{"formula": "a-TiO₂ with a surface OH coverage of 4.1 per nm²", "case": "reaction O-H* + Ru(tmm)(CO)3 → O-Ru(CO)3(tmm·H)* (Ru(tmm)(CO)3 = tricarbonyl(trimethylenemethane)ruthenium) at a full inhibitor layer of bis(dimethylamino)dimethylsilane (bound by SiMe2(NMe2)2 + H* → SiC4H12N* + C2H7N; 2.0 per nm²), at a gas pressure of 10 Pa, in a 1.46 nm² simulation cell", "xc": "transition-state theory on HSE06-D3(BJ)//r2SCAN+rVV10", "remark": "not checked against measurements; an unconfirmed saddle; one patch of a glass that a learned potential made; with estimated vibrations", "activation energy for reaction out of the adsorbed state from the Arrhenius equation at 250 °C [eV]": 1.46, "log10 k_fwd (k_fwd in s⁻¹, adsorbed reactant) at 250 °C": -1.6, "log10 of the reverse rate constant in s⁻¹ at 250 °C": 3.2, "log10(forward TOF / s⁻¹) at 250 °C, without the back reaction": -9.6}
{"formula": "clean Mo(110)", "case": "reaction MoO2Cl2 → MoOCl2* + O* at a full inhibitor layer of CF3COOH (bound by CF3COOH → C2OF3* + O* + ½ H2; 3.9 per nm²), at a gas pressure of 10 Pa, in a 1.54 nm² simulation cell", "xc": "transition-state theory on rev-vdW-DF2//r2SCAN+rVV10", "remark": "not checked against measurements; its electronic state is in doubt; with estimated vibrations", "activation energy for reaction out of the adsorbed state from the Arrhenius equation at 400 °C [eV]": 0.39, "log10 k_fwd (k_fwd in s⁻¹, adsorbed reactant) at 400 °C": 10.3, "log10 of the reverse rate constant in s⁻¹ at 400 °C": 12.3, "log10(forward TOF / s⁻¹) at 400 °C, without the back reaction": 4.2}
{"formula": "NH₂/NH-terminated amorphous Si₃N₄ (4.3 NH₂/nm², 4.3 NH/nm²)", "case": "reaction EtOH → OEt* + H* (by O-H scission, opening one of the surface's Si-N bonds; EtOH = ethanol), at a gas pressure of 10 Pa, in a 1.16 nm² simulation cell", "xc": "transition-state theory on r2SCAN+rVV10", "remark": "this method missed its lab check on sticking probabilities; its edge-sharing tetrahedra may be unusually reactive; one patch of a glass that a learned potential made; the slab has a lower form", "activation energy for reaction out of the adsorbed state from the Arrhenius equation at 250 °C [eV]": 1.24, "base-10 logarithm of the Arrhenius A factor for reaction from the adsorbed precursor state in s⁻¹ at 250 °C": 11.8, "log10 k_fwd (k_fwd in s⁻¹, adsorbed reactant) at 250 °C": -0.2, "log10 of the reverse rate constant in s⁻¹ at 250 °C": -1.5, "log10(forward TOF / s⁻¹) at 250 °C, without the back reaction": -4.8}
{"formula": "clean W(110)", "case": "reaction HfCp2Cl2 → C10H9Cl2Hf* + H* (by C-H scission; HfCp2Cl2 = dichlorobis(cyclopentadienyl)hafnium) at a full inhibitor layer of butanethiol (bound by BuSH → C4H9* + S* + ½ H2; 2.7 per nm²), at a gas pressure of 10 Pa, in a 1.48 nm² simulation cell", "xc": "transition-state theory on rev-vdW-DF2//r2SCAN+rVV10", "remark": "not checked against measurements; the inhibitors move aside, over an unknown barrier; with estimated vibrations", "activation energy for reaction out of the adsorbed state from the Arrhenius equation at 250 °C [eV]": 1.57, "log10 k_fwd (k_fwd in s⁻¹, adsorbed reactant) at 250 °C": -3.1, "log10 of the reverse rate constant in s⁻¹ at 250 °C": 6.0, "log10 of the reactive sticking coefficient at 250 °C": -14.3}
{"formula": "a-HfO₂ with a surface OH coverage of 6.7 per nm²", "case": "reaction O-H* + SiMe2(nBu)(NMe2) → O-SiMe2(nBu)* + HNMe2 (SiMe2(nBu)(NMe2) = butyl(dimethylamino)dimethylsilane), at a gas pressure of 10 Pa, in a 1.19 nm² simulation cell", "xc": "transition-state theory on rev-vdW-DF2//r2SCAN+rVV10", "remark": "this method missed its lab check on sticking probabilities; crowded by its periodic images; one patch of a glass that a learned potential made", "activation energy for reaction out of the adsorbed state from the Arrhenius equation at 250 °C [eV]": 0.95, "log10 k_fwd (k_fwd in s⁻¹, adsorbed reactant) at 250 °C": 2.8}
{"formula": "clean TiN (100) facet", "case": "reaction Ru(dmbd)(CO)3 → Ru(dmbd)(CO)2* + CO* (Ru(dmbd)(CO)3 = tricarbonyl(2,3-dimethylbutadiene)ruthenium) at a full inhibitor layer of butylphosphonic acid (bound by BuPO3H2 → PC4H10O3* + ½ H2; 5.6 per nm²), less one molecule per cell,, at a gas pressure of 10 Pa, in a 1.78 nm² simulation cell", "xc": "transition-state theory on rev-vdW-DF2//r2SCAN+rVV10", "remark": "not checked against measurements; from a constrained structure, not a true saddle; its electronic state is in doubt; with estimated vibrations", "activation energy for reaction out of the adsorbed state from the Arrhenius equation at 250 °C [eV]": 4.82, "log10 k_fwd (k_fwd in s⁻¹, adsorbed reactant) at 250 °C": -34.6}
{"formula": "clean Co(0001)", "case": "reaction MoCp2H2 → MoH(C5H5)2* + H* (MoCp2H2 = bis(cyclopentadienyl)dihydridomolybdenum), at a gas pressure of 10 Pa, in a 0.84 nm² simulation cell", "xc": "transition-state theory on rev-vdW-DF2//r2SCAN+rVV10", "remark": "this method missed its lab check on sticking probabilities; crowded by its periodic images; the adsorbed molecule has a nearly broken bond", "activation energy for reaction out of the adsorbed state from the Arrhenius equation at 250 °C [eV]": 0.32, "log10 k_fwd (k_fwd in s⁻¹, adsorbed reactant) at 250 °C": 9.8}
{"formula": "a-SiO₂ with a surface OH coverage of 4.1 per nm²", "case": "reaction [C2F3O2]* + Hf(NMe2)4 → NMe2* + [C2F3O2]Hf(NMe2)3 (Hf(NMe2)4 = tetrakis(dimethylamido)hafnium) at a full inhibitor layer of CF3COOH (bound by CF3COOH + OH* → C2O2F3* + H2O; 3.4 per nm²), less one molecule per cell,, at a gas pressure of 10 Pa, in a 1.45 nm² simulation cell", "xc": "transition-state theory on HSE06-D3(BJ)//r2SCAN+rVV10", "remark": "not checked against measurements; a higher saddle may lie on the way; an unconfirmed saddle; one patch of a glass that a learned potential made; the slab has a lower form; with estimated vibrations", "activation energy for reaction out of the adsorbed state from the Arrhenius equation at 250 °C [eV]": 0.43, "log10 k_fwd (k_fwd in s⁻¹, adsorbed reactant) at 250 °C": 5.8, "log10 of the reverse rate constant in s⁻¹ at 250 °C": 5.6, "log10 of the reactive sticking coefficient at 250 °C": -7.9}
{"formula": "Si0.5Ge0.5(100)-(2×1), with one H on each dimer atom", "case": "reaction Ge-H* + SiMe3(NMe2) → Ge-SiMe3* + HNMe2 (SiMe3(NMe2) = (dimethylamino)trimethylsilane), 1.22 nm² cell, gas at 10 Pa", "xc": "transition-state theory on optB88-vdW//r2SCAN+rVV10", "remark": "r2SCAN+rVV10 missed its lab check on sticking probabilities; one random arrangement of the alloy", "activation energy for reaction out of the adsorbed state from the Arrhenius equation at 250 °C [eV]": 1.01, "log10 k_fwd (k_fwd in s⁻¹, adsorbed reactant) at 250 °C": 1.3, "log10 of the reverse rate constant in s⁻¹ at 250 °C": 1.9, "log10 of the reactive sticking coefficient at 250 °C": -10.6}
{"formula": "(0001) surface of wurtzite CoO bearing 5.7 bridging OH groups per square nanometre, representing cobalt native oxide", "case": "reaction RuCp2 → C10H9Ru* + H* (by C-H scission, and then H2O leaves to the gas, taking the surface's OH with it; RuCp2 = bis(cyclopentadienyl)ruthenium), at a gas pressure of 10 Pa, in a 1.40 nm² simulation cell", "xc": "transition-state theory on rev-vdW-DF2//r2SCAN+rVV10", "remark": "this method missed its lab check on sticking probabilities; a higher saddle may lie on the way; an unconfirmed saddle; from a constrained structure, not a true saddle; this method nearly closes the oxide's gap", "activation energy for reaction out of the adsorbed state from the Arrhenius equation at 250 °C [eV]": 0.55, "log10 k_fwd (k_fwd in s⁻¹, adsorbed reactant) at 250 °C": 7.4, "log10 of the reverse rate constant in s⁻¹ at 250 °C": 8.9, "log10 of the reactive sticking coefficient at 250 °C": -4.6}
{"formula": "AlN(0001) with 75% of the surface Al atoms bearing NH₂ and 25% bearing NH₃", "case": "reaction N-H* + Ru(cymene)(chd) → N-Ru(cymene)(chd·H)* (Ru(cymene)(chd) = (1,3-cyclohexadiene)(p-cymene)ruthenium), at a gas pressure of 10 Pa, in a 1.00 nm² simulation cell", "xc": "transition-state theory on HSE06-D3(BJ)//r2SCAN+rVV10", "remark": "r2SCAN+rVV10 missed its lab check on sticking probabilities; a higher saddle may lie on the way; a lower path may exist; crowded by its periodic images; the polar slab has an unscreened field", "activation energy for reaction out of the adsorbed state from the Arrhenius equation at 250 °C [eV]": 2.25, "log10 k_fwd (k_fwd in s⁻¹, adsorbed reactant) at 250 °C": -9.7, "log10(forward TOF / s⁻¹) at 250 °C, without the back reaction": -15.3}
{"formula": "clean Ru(0001)", "case": "reaction Hf(NEtMe)4 → C12H31HfN4* + H* (by C-H scission; Hf(NEtMe)4 = tetrakis(ethylmethylamido)hafnium) at a full inhibitor layer of acetic acid (bound by AcOH → C2H3O2* + ½ H2; 7.6 per nm²), less one molecule per cell,, at a gas pressure of 10 Pa, in a 1.57 nm² simulation cell", "xc": "transition-state theory on optB88-vdW//r2SCAN+rVV10", "remark": "not checked against measurements; with estimated vibrations", "activation energy for reaction out of the adsorbed state from the Arrhenius equation at 250 °C [eV]": 1.11, "log10 k_fwd (k_fwd in s⁻¹, adsorbed reactant) at 250 °C": -1.0, "log10 of the reverse rate constant in s⁻¹ at 250 °C": 12.0, "log10 of the reactive sticking coefficient at 250 °C": -13.5}
{"formula": "a-Al₂O₃ with a surface OH coverage of 7.2 per nm²", "case": "reaction [C5H9O2]* + MoO2Cl2 → Cl* + [C5H9O2]MoO2Cl* at a full inhibitor layer of pivalic acid (bound by tBuCOOH + OH* → C5H9O2* + H2O; 3.6 per nm²), at a gas pressure of 10 Pa, in a 1.11 nm² simulation cell", "xc": "transition-state theory on r2SCAN+rVV10", "remark": "not checked against measurements; a higher saddle may lie on the way; an unconfirmed saddle; one patch of a glass that a learned potential made; the slab has a lower form; with estimated vibrations", "activation energy for reaction out of the adsorbed state from the Arrhenius equation at 400 °C [eV]": 2.14, "base-10 logarithm of the Arrhenius A factor for reaction from the adsorbed precursor state in s⁻¹ at 400 °C": 12.4, "log10 k_fwd (k_fwd in s⁻¹, adsorbed reactant) at 400 °C": -3.7, "log10 of the reverse rate constant in s⁻¹ at 400 °C": 5.1, "log10(forward TOF / s⁻¹) at 400 °C, without the back reaction": -14.6}
{"formula": "a-InGaZnO₄ with a surface OH coverage of 6.9 per nm²", "case": "reaction O-H* + SiMe3(NMe2) → O-SiMe3* + HNMe2 (SiMe3(NMe2) = (dimethylamino)trimethylsilane), at a gas pressure of 10 Pa, in a 1.16 nm² simulation cell", "xc": "transition-state theory on optB88-vdW//r2SCAN+rVV10", "remark": "r2SCAN+rVV10 missed its lab check on sticking probabilities; one patch of a glass that a learned potential made; the slab has a lower form", "activation energy for reaction out of the adsorbed state from the Arrhenius equation at 250 °C [eV]": 0.72, "log10 k_fwd (k_fwd in s⁻¹, adsorbed reactant) at 250 °C": 5.7, "log10 of the reverse rate constant in s⁻¹ at 250 °C": -0.7, "log10 of the reactive sticking coefficient at 250 °C": -3.3}
{"formula": "hydroxylated monoclinic ZrO₂ (1̄11) surface with a bridging OH density of 4.5 nm⁻²", "case": "reaction Ru(tmm)(CO)3 → Ru(tmm)(CO)2* + CO (Ru(tmm)(CO)3 = tricarbonyl(trimethylenemethane)ruthenium), at a gas pressure of 10 Pa, in a 1.33 nm² simulation cell", "xc": "transition-state theory on ωB97M-V//r2SCAN+rVV10", "remark": "r2SCAN+rVV10 missed its lab check on sticking probabilities", "activation energy for reaction out of the adsorbed state from the Arrhenius equation at 250 °C [eV]": 1.49, "log10 k_fwd (k_fwd in s⁻¹, adsorbed reactant) at 250 °C": -1.6, "log10 of the reverse rate constant in s⁻¹ at 250 °C": 8.4, "log10 of the reactive sticking coefficient at 250 °C": -12.2}
{"formula": "Si(100)-(2×1):H with one H per dimer atom", "case": "reaction Si-H* + Ru(C6H6)(chd) → Si-Ru(chd)(C6H6·H)* (Ru(C6H6)(chd) = (benzene)(1,3-cyclohexadiene)ruthenium), at a gas pressure of 10 Pa, in a 1.18 nm² simulation cell", "xc": "transition-state theory on ωB97M-V//r2SCAN+rVV10", "remark": "r2SCAN+rVV10 missed its lab check on sticking probabilities; a higher saddle may lie on the way; a lower path may exist; an unconfirmed saddle", "activation energy for reaction out of the adsorbed state from the Arrhenius equation at 250 °C [eV]": 1.09, "log10 k_fwd (k_fwd in s⁻¹, adsorbed reactant) at 250 °C": 2.2, "log10 of the reverse rate constant in s⁻¹ at 250 °C": 4.8, "log10(forward TOF / s⁻¹) at 250 °C, without the back reaction": -5.1}
{"formula": "clean Cu(111)", "case": "reaction Hf(NO3)4 → HfN4O12* (with its ring open) at a full inhibitor layer of aniline (bound by aniline → C6H6N* + ½ H2; 5.4 per nm²), at a gas pressure of 10 Pa, in a 1.48 nm² simulation cell", "xc": "transition-state theory on optB88-vdW//r2SCAN+rVV10", "remark": "not checked against measurements; a surface atom is drawn up, over an unknown barrier; an unconfirmed saddle; its electronic state is in doubt; with estimated vibrations", "activation energy for reaction out of the adsorbed state from the Arrhenius equation at 250 °C [eV]": 1.26, "log10 k_fwd (k_fwd in s⁻¹, adsorbed reactant) at 250 °C": 0.9, "log10 of the reverse rate constant in s⁻¹ at 250 °C": 3.8, "log10(forward TOF / s⁻¹) at 250 °C, without the back reaction": -7.4}